Simulation summary

Calculations on the Va(C)^{0} defect (site 2 of 2) in hafnium aluminum carbide (Hf5Al2C3) (R-3m) (calculated in a cell of 30 atoms) with PBE yield a density of states N(E) averaged over approximately E_F ± 0.4 eV of 0.360 states/eV per atom.
With revPBE+D3(BJ), we obtain for the (11-20) face of lithium gold aluminum arsenide (Li2AuAlAs2) (R3m) (slab thickness = 8.5 Å) an ionization energy of 3.95 eV.
With LDA, we obtain for the (110) surface of SrMg (Pm-3m) (11.8 Å film) (remark: doubtful: it includes the strain energy of another functional's geometry) an E_surf of 0.56 J/m2.
Calculations on hexagonal NbSi2 with optB88-vdW yield a density of states N(E) averaged over approximately E_F ± 0.4 eV of 0.329 states/eV per atom.
With revPBE, we obtain for CuPt-ordered GaAlAs2 (R3m) a calculated energy band gap of 1.00 eV.
Calculations on CdSiBi2 (I-42d) with r2SCAN yield a cell length a of 6.576 Å, a cell parameter along the c axis of 12.45 Å, a ρ_calc of 6.892 g/cc, an average nearest-neighbor distance ⟨d_NN⟩ of 2.751 Å and a minimum interatomic distance of 2.702 Å.
With LDA, we obtain for a sheet of Hf3Se5S an ionization energy of 5.90 eV.
With PBE, we obtain for a nanosheet of Bi2Sb4Se6Te3 a cell length a of 4.187 Å, a b-axis lattice constant of 11.09 Å and an out-of-plane distance between the outermost atoms of 7.279 Å.
Calculations on the (10-11) face of PtCu4 intermetallic (R-3m) (slab thickness = 6.8 Å) with MACE-MPA-0 (machine-learned potential) yield an E_surf of 1.54 J/m2.
Calculations on a neutral Sr vacancy in SrMn2O4 (C2/c) (28-atom cell) with PBE yield a calculated largest E_g near the Fermi energy of 0.523 eV and a calculated HOMO-LUMO gap of 0.523 eV.
Calculations on a neutral Co vacancy (site 2 of 3) in Fe7Co6Ni (P2/m) (28-atom cell) with PBE yield a density of states N(E) averaged over approximately E_F ± 0.4 eV of 0.779 states/eV per atom, a spin polarization around the Fermi energy of -58.98 %, a net spin magnetisation per cell of 59.7 Bohr magnetons and a highest spin magnetic moment among all atomic sites of 2.849 Bohr magnetons.
Calculations on zinc tantalum oxide (ZnTa2O6) (C2) with PBEsol yield a minimum interatomic distance of 1.807 Å.
Calculations on the (11-20) surface of MgZn2Se3 (P3m1) (8.1 Å film) with HSE06 yield a calculated smallest direct gap of 3.200 eV.
Calculations on Mg substituting for Cd in AuCdSn2 (P-3m1) (1 in 9) with PBE+D3(BJ) yield a density of states N(E) averaged over approximately E_F ± 0.4 eV of 0.360 states/eV per atom.
Calculations on a neutral Ti vacancy in TiSi3O8 (P2/m) (48-atom cell, from the pure elements) with PBEsol yield a formation energy of 13.47 eV.
Calculations on the (11-20) surface of In3PAsSb (P3m1) (6.6 Å film) with PBE yield an E_surf of 0.43 J/m2.
Calculations on the H(O) defect (next to 1 Ru and 1 Ti) in barium titanium ruthenium oxide (Ba2TiRuO6) (P4/mmm) (doped with 16.7% hydrogen) with PBEsol (remark: doubtful) yield a cell parameter along the c axis of 8.038 Å, an average distance from the dopant site to its 2 nearest neighbors of 1.974 Å and a ΔV_atom/V_atom of 1.708 %.
Calculations on YInB2N4(010) (Cm) (slab thickness = 4.3 Å) with HSE06@PBE yield a calculated smallest direct gap of 1.801 eV.
With LDA, we obtain for titanium tin selenide (TiSnSe4) (C2/m) a density of states N(E) averaged over approximately E_F ± 0.2 eV of 0.368 states/eV per atom.
With PBEsol, we obtain for the Ga(i)^{0} defect in gallium aluminum arsenide (GaAl2As3) (I-4m2) (calculated in a cell of 30 atoms) a maximum host-atom displacement Δr_max of 0.165 Å.
With r2SCAN, we obtain for Au3Ag3In2 intermetallic (P2) a density of states N(E) averaged over approximately E_F ± 0.4 eV of 0.278 states/eV per atom.
With PBEsol, we obtain for cubic LiZnSb a Poisson's ratio (Hill) of 0.246, an isotropic aggregate V_P of 4.093 km/s, a speed of sound (shear waves, polycrystal) of 2.376 km/s and a θ_D^el of 285.1 K.
With AM05, we obtain for the (110) face of RuFe2Ni intermetallic (P4/mmm) (slab thickness = 8.4 Å) a work function of 4.56 eV.
With HSE06@PBE, we obtain for the Va(S)^{0} defect (site 3 of 5) in Mg3Zn3S5Se (P3m1) (calculated in a cell of 36 atoms) a calculated largest E_g near the Fermi energy of 2.277 eV and a calculated HOMO-LUMO gap of 2.277 eV.